Calculated properties

| crystal | symmetry | case | method | remark | result |
|---|---|---|---|---|---|
| gaseous GaCl(NH3) | - | name: amminechlorogallium | ωB97X-D3(BJ) | - | Ga partial atomic charge (Hirshfeld) 0.19 e; Cl partial atomic charge (Hirshfeld) -0.36 e; partial charge carried by the NH₃ ligand in the Hirshfeld scheme 0.17 e |
| β-Si3N4 | P63/m | Si on N's site next to interstitial O, charge 0, spin 1/2, on the N site with 3 Si at a mean 1.74 Å, about C1 symmetry, nucleus: Si with 3 N at 1.75 to 1.78 Å and 1 Si at 2.27 Å, 2.27 Å from the atom with the most spin | PBEsol on HSE06 geometries | this charge is never the stable one; the isotropic part lacks core polarization | isotropic hyperfine interaction with the ²⁹Si nucleus 31.1 MHz; ²⁹Si anisotropic hyperfine parameter b (with A∥ = a + 2b) 2.40 MHz |
| amorphous SiO2 with 4.1 OH per nm² | - | reaction O-[C3H9Si]* + HfI4 → O-HfI3* + [C3H9Si]I at a full inhibitor layer of (dimethylamino)trimethylsilane (bound by SiMe3(NMe2) + H* → SiC3H9* + C2H7N; 2.8 per nm²), 1.45 nm² cell, gas at 10 Pa | transition-state theory on r2SCAN+rVV10 | not checked against measurements; one patch of a glass that a learned potential made; the slab has a lower form; with estimated vibrations | log10(A / s⁻¹) for the reaction from the adsorbed state at 250 °C 13.0; lg(k/s⁻¹) for the reaction starting from the adsorbed state, 250 °C -5.7 |
| electron-induced loss of a singly charged bromine cation from gas-phase NBr₃ leaving neutral NBr₂ and 2 free electrons | - | - | PBE0-D3(BJ)//ωB97X-D3(BJ) | not checked against measurements | minimum energy thermochemically required for the reaction at 0 K 12.83 eV |
| amorphous InGaZnO₄ quenched at 3 K/ps | - | O atom (neighbours Zn at 1.86 Å (which has 4 O), In at 2.06 Å (6 O), In at 2.09 Å (6 O)), quenched structure 1, no defects, broadening of 1 eV, energy axis shifted so the ZnO peak matches experiment | r2SCAN with half a core hole | such values missed their lab check; a learned potential made the glass | O K-edge absorption onset at a cross section of 0.25 Mb 531.55 eV; O K-edge XAS intensity-weighted average energy (IWAE, 528–548 eV) 538.88 eV; energy position of peak 1 of 4 in the O K-edge X-ray absorption near-edge structure 533.6 eV; energy of the 2nd of 4 maxima in the oxygen K-edge X-ray absorption spectrum 539.5 eV; position of the 3rd of 4 oxygen K-edge X-ray absorption peaks 542.3 eV; position of the 4th of 4 absorption peaks at the O K edge 544.6 eV |
| amorphous In-Ga oxide (In:Ga = 1:1) | - | Ga atom (bonded to 4 O; 3.79 Å from the defect) at an O vacancy holding one H (charge +1; as H on metal; the missing O was bonded to 3 In and 1 Ga; nearest metals Ga at 1.8 Å, In at 2.3 Å, In at 2.4 Å, Ga at 3.2 Å and In at 3.3 Å) | r2SCAN meta-GGA | not checked against measurements; a learned potential made the glass; without the cell's charged background, about 0.2 eV higher per unit of positive charge; with the core hole its sign may differ | ΔE_B(Ga 1s, initial state) with respect to the pristine-film Ga average 0.23 eV; Ga 1s binding energy shift without final-state effects, relative to the same atom in the absence of the defect 0.11 eV |
| 4H-SiC | P63mc | interstitial C, net spin 1 μB at charge +1 and 2 μB at charge 0 | HISS | the spin is unsure; such values missed their lab check | PL band width W(0 K) for electron capture by the +1 state 0.49 eV; FWHM at 0 K of the luminescence from hole capture by a centre of charge 0 0.46 eV |
| W at the Mo(110)/TiN(111) coincidence interface with Ti-terminated TiN | - | one solute per 0.98 nm² of interface, lattice-matched at 14:13 surface cells with a 0.8° twist, mismatch strain of 0.2% and -2.7% taken up by TiN | r2SCAN meta-GGA | this method missed its lab check; an idealized interface, with no sites tried inside the TiN | Rice-Wang strengthening energy per solute atom (positive = strengthening, negative = embrittling), solute remaining on the TiN surface 2.84 eV; ΔW_sep/A, solute on the TiN fracture surface 0.46 J/m^2 |
| gas-phase reaction GaH2(NHtBu) → GaH2(NH2) + Me2C=CH2 | - | - | transition-state theory on CCSD(T)//PBE0-D3(BJ) | not checked against measurements | log10 of the high-pressure-limit rate constant in s⁻¹ at 200 °C -20.9; log10 of the high-pressure-limit rate constant in s⁻¹ at 300 °C -14.8; log10 of the high-pressure-limit rate constant in s⁻¹ at 400 °C -10.6 |
| monoclinic (P21/c) HfO2 with Y on 6.25% of the cation sites and compensating vacancies on 1.56% of the O sites | - | clamped to the polar phase's (001) plane at -3% biaxial strain, in its own lowest orientation, one quasi-random Hf30Y2O63 cell | r2SCAN+rVV10 | not checked against measurements | shortest cell edge in the pseudocubic setting 4.883 Å; middle pseudocubic lattice parameter 5.087 Å; longest pseudocubic axis 5.391 Å |
| amorphous phase of In-Ga-Zn-O with 4:1:1 cation stoichiometry | - | In atom (with a share of the trapped electrons; neighbours O at 2.21, 2.28, 2.32, 2.33 and 2.36 Å; nearest metal Ga at 3.23 Å; 1.97 Å from the defect) at an O vacancy (charge 0; the missing O was bonded to 3 In and 1 Zn; nearest metals In at 1.9 Å, In at 2.0 Å, In at 2.4 Å, Zn at 2.7 Å and Ga at 3.6 Å) | HSE06 ΔSCF on r2SCAN geometries | not checked against measurements; a learned potential made the glass; it may ionize in a larger cell | In 3d BE shift vs. mean In BE of the defect-free film -0.57 eV |
| gaseous Al(CH3)2F | - | - | PBE0-D3(BJ) | - | r(Al–C) between the central atom and the ligand 1.941 Å; r(Al–F) between the central atom and the ligand 1.66 Å; partial charge on the central Al from intrinsic atomic orbitals 1.38 e; Bader atomic charge at the Al centre 2.37 e |
| Cu native-oxide surrogate, Cu₂O(100) with 5.6 bridging OH per square nanometer | - | inhibitor layer of butanethiol (bound by BuSH + OH* → C4H9S* + H2O), 1.43 nm² of surface per supercell | rev-vdW-DF2//r2SCAN+rVV10 | r2SCAN+rVV10 missed its lab check on layers' densities and losses | coverage-dependent reaction energy per added molecule (0 to 0.7 molecules per nm²) -1.15 eV; coverage-dependent reaction energy per added molecule (0.7 to 1.4 molecules per nm²) -1.19 eV; coverage-dependent reaction energy per added molecule (1.4 to 2.1 molecules per nm²) -1.32 eV; coverage-dependent reaction energy per added molecule (2.1 to 2.8 molecules per nm²) -1.28 eV; coverage-dependent reaction energy per added molecule (2.8 to 3.5 molecules per nm²) -1.26 eV; coverage-dependent reaction energy per added molecule (3.5 to 4.2 molecules per nm²) -1.31 eV |
| Ca-Ti co-doped h-BN-like AlN (8.33% Ca, 8.33% Ti of cation sites), constrained to be planar | - | no applied stress, one SQS realization with cell contents Al₄₀Ca₄Ti₄N₄₈ | r2SCAN+rVV10 | - | average volume per cation 20.68 Å^3; c/a 1.258 |
| amorphous In-Ga-Zn oxide (In:Ga:Zn = 10:1:1) | - | Ga atom (with a share of the trapped electrons; neighbours O at 1.84, 1.89 and 1.92 Å; nearest metal In at 2.57 Å; 2.71 Å from the defect) at interstitial H (charge -1; as a hydroxyl; nearest metals In at 2.6 Å, Ga at 2.7 Å, In at 2.7 Å, In at 3.1 Å and Zn at 3.2 Å) | r2SCAN meta-GGA | such values missed their lab check; a learned potential made the glass; metals trap two of the electrons, and in HSE06 such forms are almost never as stable as charge +1; includes a lasting rearrangement of the glass | ⁷¹Ga QCC (C_Q) -18.8 MHz; η_Q 0.65 |
| Cl loss from cyclo[CH(SiCl₃)CHCHCHCH]* to the surface, giving cyclo[CH(SiCl₂)CHCHCHCH]* + Cl*, on Ni/Si-terminated NiSi(111) | - | - | harmonic transition-state theory on rev-vdW-DF2 | this method missed its lab check on barriers | log10 k_fwd (s⁻¹) at 200 °C 1.7; log10 k_fwd (s⁻¹) at 300 °C 3.7; log10 k_fwd (s⁻¹) at 400 °C 5.1; common logarithm of the rate constant of the back reaction in s⁻¹ per site, at 300 °C and unit coverages -6.7; log10 of the reaction probability per gas-surface collision at 300 °C -0.1 |
| isolated neutral Fe–Ta atom pair | - | lowest electronic state obtained, classical binary collision, repulsive part of the potential only, energy in the centre-of-mass frame | scalar-relativistic CCSD(T) | not checked against measurements; less sure, as one determinant describes the pair poorly | momentum transfer cross-section σ_mt at a collision energy of 100 eV 3.79 Å²; momentum transfer cross-section σ_mt at a collision energy of 300 eV 2.55 Å² |
| Si–Si bond rupture in aqueous medium with HF₂⁻ as the etching species (silicon represented by the cluster SiHF₂–SiH₃) | - | 3 additional explicit water molecules, 1 M etchant, associative mechanism | DLPNO-CCSD(T)/CBS//B3LYP-D4 plus ωB97M-V/SMD solvation | this method missed its lab check | G_rel of the reactant complex (RC) at 25 °C, with the infinitely separated reactants set to zero 18.5 kJ/mol; G(TS1) − G(separated reactants) for Si–F formation at 25 °C 19.0 kJ/mol; relative free energy ΔG of the adduct IM1 at 25 °C (separated reactants taken as zero) -1.7 kJ/mol; Gibbs energy change from the separated reactants to transition state 2 (formation of the Si–F bond accompanied by hydrogen transfer) at 25 °C 41.3 kJ/mol; Gibbs free energy of the second intermediate (adduct) relative to the separated reactants at 25 °C 40.1 kJ/mol; Gibbs energy of the third transition state relative to the separated reactants (Si-Si breaks, 25 °C) 70.3 kJ/mol |
| Mn solute atom at the [001] symmetric tilt Σ5 (310) grain boundary in face-centred cubic Ir | - | one segregated atom for every 0.94 nm² of boundary | r2SCAN meta-GGA | this method missed its lab check | segregation energy at the most stable site, relative to a substitutional site in bulk Ir (negative = favorable segregation) -0.23 eV |
| MnP-type MoAs | - | lattice parameters b < a < c | r2SCAN meta-GGA | - | cell length a 6.041 Å; b lattice parameter 3.381 Å; lattice parameter c 6.371 Å |
| amorphous HfO2 with 6.7 OH per nm² | - | GeH4 adsorbed, 1.19 nm² cell | transition-state theory on ωB97M-V//r2SCAN+rVV10 | not checked against measurements; one patch of a glass that a learned potential made | Arrhenius parameter E_a of molecular desorption at 250 °C 0.35 eV; log10 of the molecular desorption rate constant in s⁻¹ at 150 °C 9.8; log10 of the molecular desorption rate constant in s⁻¹ at 250 °C 10.6; log10 of the molecular desorption rate constant in s⁻¹ at 350 °C 11.1; log10 of the molecular desorption rate constant in s⁻¹ at 450 °C 11.5 |
| aqueous conversion of [Sb(C2O4)(OH)2]⁻ (seesaw, singlet, ligand bound by 2 carboxyl O) to [Sb(C2O4)(OH)2(H2O)]⁻ (square pyramidal, singlet, ligand bound by 2 carboxyl O) | - | balanced by liquid water; ligand, in any protonation state: oxalate | ωB97M-V/SMD//B3LYP-D4 with 12 explicit outer waters and a learned potential's vibrations | not checked against measurements; unsure by about 10 kJ/mol | ΔG°(25 °C) 23.0 kJ/mol |
| bare (0001)-oriented ruthenium surface | - | C atom (bonded to H and 2 C, and to 2 Ru of the surface; one of 2 alike) of intact adsorbed RuCp2, adsorbed at an areal density of 0.99/nm² | r2SCAN+rVV10 | partly dissociated, with a bond stretched by over 18%; at best metastable, as a reacted form is lower | d_C-H 1.16 Å; minimum C–C bond length 1.48 Å; longest C–C bond length 1.49 Å; d_min(C_ads–Ru_surf) 2.14 Å; longest C–Ru bond length to the surface 2.35 Å; height above the topmost non-hydrogen atom of the adsorbate-free surface 1.9 Å |
| CH3CHC adsorbed on Rh(211) | - | - | RPBE//rev-vdW-DF2 | the same calculation in rev-vdW-DF2 missed its lab check | E_f (vs. CH₄(g), H₂(g)) 3.09 eV |